Calculated properties

r²SCAN+rVV10 gives MoSTe on MoTeS (remark: unreliable, as it has next to no gap) a binding energy Eb of 18.6 meV/Å², a d_interlayer of 3.60 angstrom and an interlayer dipole step of -0.432 eV.